First-principles data

r2SCAN+rVV10 predicts that BaCd2P2 (space group P-3m1) has a nearest neighbours (Cd–P) of 2.66 Å and a nearest neighbours (Ba–P) of 3.24 Å.
r²SCAN gives Sm4O4Se3 (space group Amm2) a nearest neighbours (Sm–O) of 2.26 Å and a nearest neighbours (Se–Se) of 2.47 Å.
r2SCAN+U gives Na3NiF6 (space group P21/c) a nearest neighbours (Ni–F) of 1.90 Å and a nearest neighbours (Na–F) of 2.21 Å.
r²SCAN predicts that YGaF6 (space group Fm-3m) has a nearest neighbours (Ga–F) of 1.89 Å and a nearest neighbours (Y–F) of 2.17 Å.
r²SCAN gives CdAl4As4S (space group R3m) a nearest neighbours (Al–S) of 2.27 Å, a nearest neighbours (Al–As) of 2.46 Å and a nearest neighbours (Cd–S) of 2.57 Å.
r²SCAN predicts that Pr2SnS5 (space group Pbam) has a nearest neighbours (Sn–S) of 2.56 Å and a nearest neighbours (Pr–S) of 2.82 Å.
r²SCAN predicts that Ba4Hf3TiO12 (space group Amm2) has a nearest neighbours (Ti–O) of 1.84 Å, a nearest neighbours (Hf–O) of 2.08 Å and a nearest neighbours (Ba–O) of 2.83 Å.
r²SCAN gives SiO2 (space group R-3) a nearest neighbours (Si–O) of 1.61 Å.
r²SCAN predicts that perovskite NaOsO3 has a nearest neighbours (Os–O) of 1.94 Å and a nearest neighbours (Na–O) of 2.29 Å.
r²SCAN predicts that Bi3TiSbO9 (space group P21) has a nearest neighbours (Ti–O) of 1.74 Å, a nearest neighbours (Sb–O) of 1.92 Å and a nearest neighbours (Bi–O) of 2.19 Å.
r²SCAN predicts that InGa2N3 (space group Cc) has a nearest neighbours (Ga–N) of 1.94 Å and a nearest neighbours (In–N) of 2.13 Å.
r²SCAN predicts that Ag2MoTe4O12 (space group C2/c) has a nearest neighbours (Mo–O) of 1.74 Å, a nearest neighbours (Te–O) of 1.85 Å and a nearest neighbours (Ag–O) of 2.40 Å.
r²SCAN gives Ba2H3Br (space group P-3m1) a nearest neighbours (Ba–H) of 2.60 Å, a nearest neighbours (H–H) of 2.82 Å and a nearest neighbours (Ba–Br) of 3.46 Å.
r2SCAN+rVV10 gives InGeTe3 (space group P-31m) a nearest neighbours (Ge–Ge) of 2.41 Å, a nearest neighbours (Ge–Te) of 2.58 Å and a nearest neighbours (In–Te) of 3.01 Å.
r²SCAN predicts that NaSi3BO8 (space group P-1) has a nearest neighbours (B–O) of 1.45 Å, a nearest neighbours (Si–O) of 1.59 Å and a nearest neighbours (Na–O) of 2.36 Å.
r2SCAN+U+rVV10 predicts that NiMn2O8 (space group P-3) has a nearest neighbours (Mn–O) of 1.56 Å and a nearest neighbours (Ni–O) of 1.99 Å.
r²SCAN predicts that Ag2PO3F (space group C2/c) has a nearest neighbours (P–O) of 1.52 Å, a nearest neighbours (P–F) of 1.59 Å and a nearest neighbours (Ag–O) of 2.36 Å.
r²SCAN gives LuCu6O8 (space group Fm-3m) a nearest neighbours (Cu–O) of 1.91 Å and a nearest neighbours (Lu–O) of 2.28 Å.
r2SCAN+rVV10 predicts that 3R-TaS2 has a nearest neighbours (Ta–S) of 2.47 Å.
r²SCAN predicts that AuF4 (space group Fdd2) has a nearest neighbours (Au–F) of 1.89 Å.
r²SCAN gives CaSiAs2 (space group I-42d) a nearest neighbours (Si–As) of 2.34 Å and a nearest neighbours (Ca–As) of 2.97 Å.
r2SCAN+rVV10 gives Bi4InSe7 (space group P-3m1) a nearest neighbours (Bi–Se) of 2.84 Å and a nearest neighbours (In–Se) of 2.89 Å.
r²SCAN gives wurtzite LiCl a nearest neighbours (Li–Cl) of 2.37 Å.
r²SCAN predicts that Y2GeMoO8 (space group I-4) has a nearest neighbours (Ge–O) of 1.78 Å, a nearest neighbours (Mo–O) of 1.78 Å and a nearest neighbours (Y–O) of 2.32 Å.
r2SCAN+rVV10 gives BaLa2Se4 (space group I-42d) a nearest neighbours (La–Se) of 3.02 Å and a nearest neighbours (Ba–Se) of 3.20 Å.
r2SCAN+U gives Sr2MnHfO6 (space group I4/m) a nearest neighbours (Mn–O) of 1.90 Å, a nearest neighbours (Hf–O) of 2.06 Å and a nearest neighbours (Sr–O) of 2.65 Å.
r²SCAN predicts that EuHCl (space group P4/nmm) has a nearest neighbours (Eu–H) of 2.44 Å and a nearest neighbours (Eu–Cl) of 3.02 Å.
r²SCAN predicts that ordered Ba1.5Sr0.5NF (space group Cm) has a nearest neighbours (Sr–F) of 2.60 Å and a nearest neighbours (Ba–N) of 2.64 Å.
r2SCAN+rVV10 gives AlSe (space group P63/mmc) a nearest neighbours (Al–Se) of 2.45 Å.
r2SCAN+rVV10 gives ZrCl3 (space group P63/mcm) a nearest neighbours (Zr–Cl) of 2.55 Å.
r2SCAN+rVV10 gives BaSrMgAsP (space group Cmc21) a nearest neighbours (Mg–P) of 2.60 Å, a nearest neighbours (Mg–As) of 2.80 Å, a nearest neighbours (Sr–P) of 2.99 Å and a nearest neighbours (Ba–P) of 3.17 Å.
r2SCAN+rVV10 predicts that BiSF (space group Pnma) has a nearest neighbours (Bi–F) of 2.41 Å and a nearest neighbours (Bi–S) of 2.66 Å.